Simulation summary

| Crystal | Space group | System | Method | Remark | Result |
|---|---|---|---|---|---|
| 6-fold site of α-AlF3(01-12) | - | reaction Al* + 3 F* + 2 SiBr4(g) → Al vacancy + AlFBr2(g) + 2 SiFBr3(g) at a top Al atom (originally bonded to 6 F), 1.92 nm² supercell | r2SCAN+rVV10 | this method missed its lab check on which materials etch | total reaction energy per atom removed 5.10 eV |
| wurtzite AlN | P63mc | complex of Ga replacing Al and a vacancy on the N sublattice, charge -2, spin 1/2, about Cs symmetry, nucleus: Ga with 3 N at 2.03 to 2.06 Å, part of the defect, 2.75 Å from the atom with the most spin | PBEsol on HSE06 geometries | - | ⁶⁹Ga nuclear quadrupole coupling eQV_zz/h -27.8 MHz; Voronoi atomic spin population ρ 0.053 electrons |
| HfSiO4 | I41/amd | Cd on Si's site | HSE06 | this charge state isn't settled | d_min(Cd–O), q = +3 2.02 Å; off-center distance of the Cd dopant, charge state +3 1.76 Å |
| the reaction Si2Cl6* → SiCl2SiCl3* + Cl* on Co/Si-terminated CoSi(100) precovered with 3.4 CO per nm² | - | 1.17 nm² cell | RPBE//rev-vdW-DF2 | any barrier to entering the layer is left out | ETS relative to the gas-phase reactant 1.18 eV |